Computed values

Crystal & Symmetry & System & Functional & Remark & Result \\
\hline
an O vacancy with added S near the interface of HfO2/SiO2 on Si0.75Ge0.25(001) strained to Si & - & 0.1 Å into the amorphous SiO2 from interface 1, the upper (001) face of Si0.75Ge0.25 against SiO2 & hybrid DFT (HSE06) & one site in one model; the defect moves or rebonds away from this site; this method missed its lab check & isotropic Si-29 hyperfine coupling of the atom with the most spin (charge state +1) -497.0 MHz \\
the reaction AlH(CH3)2* → AlH(CH3)* + CH3* on Al-terminated Al3Ti(110) precovered with 17.1 Al per nm² & - & 1.4 nm² cell & harmonic transition-state theory on rev-vdW-DF2 & this method missed its lab check on clean surfaces' barriers; the barrier may be too high, as the path starts above the reactants' lowest state & log10 of the forward rate constant in s⁻¹ (200 °C) 8.3; log10 of the forward rate constant in s⁻¹ (300 °C) 8.9; log10 of the forward rate constant in s⁻¹ (400 °C) 9.4; log10 of the backward rate constant in s⁻¹ (300 °C, per site at unit coverages) 9.9; log10 of the reaction probability per collision from the gas (300 °C) 0.0 \\
the reaction Rh(acac)3* → Rh(acac)2* + acac* on Rh(111) precovered with 3.2 C2H5 per nm² & - & 1.57 nm² cell, acac: acetylacetonate & r2SCAN+rVV10//rev-vdW-DF2 & the same calculation in rev-vdW-DF2 missed its lab check on clean surfaces' barriers; the energy of spin polarization is rev-vdW-DF2's; DFT didn't follow the whole path; the slab's lower magnetic state isn't used; the clean surface's value is doubtful & energy of the transition state less that on the clean surface, both relative to the gas 1.49 eV \\
parallel bilayer of CdCl2 midway between AbC AbC and AbC BcA stacking & - & sites lettered from the bottom, anions in capitals & rev-vdW-DF2 & not checked against measurements & energy relative to AbC AbC stacking 13.13 meV per unit cell; interlayer spacing between the facing atomic planes 3.084 Å \\
bare α-Al2O3(1-102) & - & ordered monolayer of the alcohol C8H18O (R-OH → RO* + H*, R = octyl, H* on a surface anion), 4.11 molecules per nm², 1 per cell & optB88-vdW on rev-vdW-DF2 geometries & this kind of calculation missed its lab check; such changes were mostly too negative & change in work function on coating (the step in the vacuum level, with no band bending) -0.51 eV \\
MgCl2(10-14) & - & ligand transfer Cl* + Sn(acac)2 → acac* + SnCl(acac), which hands acac to a top Mg atom (originally bonded to 5 Cl), 1.56 nm² cell & HSE06-D3(BJ)//r2SCAN+rVV10 & r2SCAN+rVV10 missed its lab check on barriers; a lower path may exist; a more strongly bound state lies off this path & overall barrier (largest rise from any state to a later one, desorption included) 1.13 eV \\
P on In's site near the interface of Al2O3 on In-terminated InP(001) & - & 0.9 Å into the InP from interface 1, the upper cation-terminated (001) face of InP against Al2O3, at a site bonded to 2 O + 2 P & DFT (r2SCAN) & one site in one model; one charge is only metastable; a charge may be bound only by the small cell; the same calculation in HSE06 missed its lab check & transition level above valence band of InP (+2/+1) 1.13 eV \\
NiSi & Pnma & randomly located carbon interstitial defects (C_i), 6.2 per 100 lattice sites, begun on the site that a DFT search chose & DFT (PBEsol) & the interstitials may not be on their most stable site; a cell changed shape, which a film might not allow; not fully relaxed & change in energy per interstitial (if begun instead on the site that a learned potential chose) 0.06 eV \\
C & Fd$\bar{3}$m & Re on a lattice site (ReC), charge +1, 2 unpaired electrons, no free-carrier scattering, 1e20 defects/cm³ & PBEsol (partly with r2SCAN force constants) + T-matrix and Boltzmann transport & the same calculation in r2SCAN missed its lab check on dopants that give free carriers; leaves out scattering by the defect's spin or reorientation; from a small supercell, whose images affect the defect strongly & mean phonon-defect scattering rate from the force-constant change alone (4 THz) 0.70 ns⁻¹; mean phonon-defect scattering rate from the force-constant change alone (6 THz) 4.0 ns⁻¹; mean phonon-defect scattering rate from the force-constant change alone (8 THz) 16 ns⁻¹; mean phonon-defect scattering rate from the force-constant change alone (12 THz) 300 ns⁻¹; mean phonon-defect scattering rate from the force-constant change alone (16 THz) 200 ns⁻¹; mean phonon-defect scattering rate from the force-constant change alone (24 THz) 110 ns⁻¹ \\
slab of Si(111) whose top-layer atoms are each capped with one H & - & etch step (*Si)3Si(OCH3) + H2O(g) → (*Si)2Si(OCH3)(OH) + *SiH (H2O breaking the Si-Si back bond), 1.15 nm² cell & rev-vdW-DF2//r2SCAN+rVV10 & not checked against measurements & adsorption energy before reaction (negative if bound) -0.27 eV; reaction energy (from the separated reactants to the product) 0.00 eV \\
lanthanum-doped ZrO$_2$, antipolar orthorhombic phase (Pbca), 12.5% of cation sites doped, 3.12% of oxygen sites vacant as compensation & - & clamped to the polar phase's (001) plane at 0% biaxial strain, in its own lowest orientation, one quasi-random Zr28La4O62 cell & r2SCAN+rVV10 & not checked against measurements & shortest edge of the pseudocubic cell 5.140 Å; middle edge of the pseudocubic cell 5.183 Å; longest edge of the pseudocubic cell 5.275 Å \\
adsorbed MoCl$_5$ on a bare β-Si$_3$N$_4$ (0001) surface & - & coverage 0.67 per nm², intact & r2SCAN+rVV10 & partly dissociated, with a bond stretched by over 18%; the gap nearly closes, so it's sensitive to the cell and method; the surface is metastable, as it has a lower form; at best metastable, as a reacted form is lower in r2SCAN+rVV10 & shortest bond from adsorbate Cl to surface Si 2.17 Å; shortest bond from adsorbate Mo to surface N 1.95 Å; shortest bond from adsorbate Cl to surface N 1.74 Å; largest change in Mo-Cl bond length on adsorption 0.497 Å \\